Computed values

r2SCAN gives the (0001) surface of KSrCaNF2 in P3m1, No. 156 (remark: may be polar) a surface energy of 0.61 J/m2.
r2SCAN predicts that the (100) surface of TbBiCu2O2S2 in P4mm has a surface energy of 0.89 J/m2.
r2SCAN gives the (101) surface of TbIr2Si2 in P4/nmm a surface energy of 1.91 J/m2.
r²SCAN+rVV10 gives the (100) surface of Ag4PbMg13In2Te20 in I-4, No. 82 a surface energy of 0.59 J/m2.